Compound & System & Method & Remark & Result \\
\hline
H diffusion toward the bulk at the Si-terminated NiSi2(111) surface & H at 2.0 at./nm², from its strongest binding site on the surface to its strongest within 2.58 Å below it, uncorrected for tunneling & rev-vdW-DF2 + harmonic transition-state theory & not checked against measurements & log₁₀[k(200 °C)/s⁻¹] -4.4; log₁₀[k(300 °C)/s⁻¹] -1.4; log₁₀[k(400 °C)/s⁻¹] 0.8 \\
gas-phase reaction SiCl3OCH(CH2N(CH3)2)(CH3) → CH3CHCHN(CH3)CH3 + SiCl3OH & - & transition-state theory on ωB97M(2)//PBE0-D3(BJ) with Lindemann falloff & the same calculation in ωB97M-V missed its lab check on main-group rates & common logarithm of the gas-phase rate coefficient in s⁻¹ at 300 °C, N2 pressure 100 Pa -6.9 \\